Calculated properties

r²SCAN run on amorphous Be0.8Ta0.2O1.11N0.12 on Ge (remark: a learned potential made the glass; this method failed its lab check) finished: density of the dielectric = 4.540 g/cm^3, high-frequency dielectric constant of the insulator = 3.350
r²SCAN run on Ti0.1Hf0.9O2/SiGe3 (remark: a learned potential made the glass; this method failed its lab check) finished: density of the dielectric = 8.658 g/cm^3, high-frequency dielectric constant of the insulator = 4.245
r²SCAN run on Sc2Si2O7/4H-SiC (remark: a learned potential made the glass) finished: density of the dielectric = 2.704 g/cm^3, high-frequency dielectric constant of the insulator = 2.813
r²SCAN run on Al0.7Zr0.3ON0.43/GaN (remark: a learned potential made the glass) finished: density of the dielectric = 3.844 g/cm^3, high-frequency dielectric constant of the insulator = 3.913
r²SCAN run on TaN0.45O1.82/Si (remark: a learned potential made the glass; this method failed its lab check) finished: density of the dielectric = 7.367 g/cm^3, high-frequency dielectric constant of the insulator = 4.704
r²SCAN run on Y0.8Ti0.2O1.16N0.29/GaN (remark: a learned potential made the glass) finished: density of the dielectric = 4.650 g/cm^3, high-frequency dielectric constant of the insulator = 4.340
r²SCAN run on B0.9Dy0.1O1.5/4H-SiC (remark: a learned potential made the glass) finished: density of the dielectric = 2.314 g/cm^3, high-frequency dielectric constant of the insulator = 2.149
r²SCAN run on Si3N4/Si (remark: a learned potential made the glass; this method failed its lab check) finished: density of the dielectric = 2.773 g/cm^3, high-frequency dielectric constant of the insulator = 3.871
r²SCAN run on Ti0.1Hf0.9O2/Ga2AsSb (remark: a learned potential made the glass; this method failed its lab check) finished: density of the dielectric = 8.658 g/cm^3, high-frequency dielectric constant of the insulator = 4.245
r²SCAN run on Ba0.4Mg0.6O/Si (remark: a learned potential made the glass; this method failed its lab check) finished: density of the dielectric = 4.211 g/cm^3, high-frequency dielectric constant of the insulator = 3.253
r²SCAN run on amorphous Si0.6Al0.4O1.8 on 4H-SiC (remark: a learned potential made the glass) finished: density of the dielectric = 2.327 g/cm^3, high-frequency dielectric constant of the insulator = 2.228
r²SCAN run on Ca0.7La0.3O1.15/GaN (remark: a learned potential made the glass) finished: density of the dielectric = 3.785 g/cm^3, high-frequency dielectric constant of the insulator = 3.423
r²SCAN run on amorphous Ti0.6Ga0.4O1.31N0.33 on GaN (remark: a learned potential made the glass) finished: density of the dielectric = 4.104 g/cm^3, high-frequency dielectric constant of the insulator = 4.850
r²SCAN run on Hf0.6Sc0.4O1.8/GaN (remark: a learned potential made the glass) finished: density of the dielectric = 7.008 g/cm^3, high-frequency dielectric constant of the insulator = 4.088
r²SCAN run on amorphous P2Zr2O9 on 4H-SiC (remark: a learned potential made the glass) finished: density of the dielectric = 3.295 g/cm^3, high-frequency dielectric constant of the insulator = 2.894
r²SCAN run on amorphous Ti0.7Nb0.3O2.15 on GaN (remark: a learned potential made the glass) finished: density of the dielectric = 3.270 g/cm^3, high-frequency dielectric constant of the insulator = 4.097
r²SCAN run on Ho0.6Al0.4O1.5/GaN (remark: a learned potential made the glass) finished: density of the dielectric = 6.578 g/cm^3, high-frequency dielectric constant of the insulator = 3.367
r²SCAN run on Zn0.6Ti0.4O1.4/4H-SiC (remark: a learned potential made the glass) finished: density of the dielectric = 4.396 g/cm^3, high-frequency dielectric constant of the insulator = 4.206
r²SCAN run on Y0.9La0.1O1.5/Si3Ge (remark: a learned potential made the glass; this method failed its lab check) finished: density of the dielectric = 5.035 g/cm^3, high-frequency dielectric constant of the insulator = 3.780
r²SCAN run on Ta0.6Al0.4O1.8N0.2/GaN (remark: a learned potential made the glass) finished: density of the dielectric = 5.786 g/cm^3, high-frequency dielectric constant of the insulator = 3.580
r²SCAN run on Zr0.9Ga0.1O1.95/GaP (remark: a learned potential made the glass; this method failed its lab check) finished: density of the dielectric = 5.135 g/cm^3, high-frequency dielectric constant of the insulator = 4.337
r²SCAN run on Al0.5Ga0.5O0.91N0.39/ML WS2 (remark: a learned potential made the glass; this method failed its lab check) finished: density of the dielectric = 3.972 g/cm^3, high-frequency dielectric constant of the insulator = 3.515
r²SCAN run on Ta2Zr2O9/4H-SiC (remark: a learned potential made the glass) finished: density of the dielectric = 6.254 g/cm^3, high-frequency dielectric constant of the insulator = 4.120
r²SCAN run on amorphous B1O0.91N0.39 on 4H-SiC (remark: a learned potential made the glass) finished: density of the dielectric = 1.680 g/cm^3, high-frequency dielectric constant of the insulator = 2.305
r²SCAN run on amorphous Sn0.6Zn0.4O1.6 on Si (remark: a learned potential made the glass; this method failed its lab check) finished: density of the dielectric = 5.931 g/cm^3, high-frequency dielectric constant of the insulator = 4.108
r²SCAN run on Si0.7Ta0.3O2.15/InP (remark: a learned potential made the glass; this method failed its lab check) finished: density of the dielectric = 3.648 g/cm^3, high-frequency dielectric constant of the insulator = 2.543
r²SCAN run on Zr0.7Y0.3O1.85/4H-SiC (remark: a learned potential made the glass) finished: density of the dielectric = 5.162 g/cm^3, high-frequency dielectric constant of the insulator = 4.233
r²SCAN run on amorphous Al0.6Ge0.4O1.7 on Si (remark: a learned potential made the glass; this method failed its lab check) finished: density of the dielectric = 3.265 g/cm^3, high-frequency dielectric constant of the insulator = 2.612
r²SCAN run on Ti0.2Hf0.8O2/ML MoS2 (remark: a learned potential made the glass; this method failed its lab check) finished: density of the dielectric = 7.805 g/cm^3, high-frequency dielectric constant of the insulator = 4.188
r²SCAN run on Sr0.6La0.4O0.87N0.22/GaN (remark: a learned potential made the glass) finished: density of the dielectric = 4.914 g/cm^3, high-frequency dielectric constant of the insulator = 4.125
r²SCAN run on amorphous Al2Ti2O7 on InAs (remark: a learned potential made the glass; this method failed its lab check) finished: density of the dielectric = 3.139 g/cm^3, high-frequency dielectric constant of the insulator = 3.646
r²SCAN run on Ta0.8Nb0.2O1.52N0.65/ML MoS2 (remark: a learned potential made the glass; this method failed its lab check) finished: density of the dielectric = 6.972 g/cm^3, high-frequency dielectric constant of the insulator = 5.204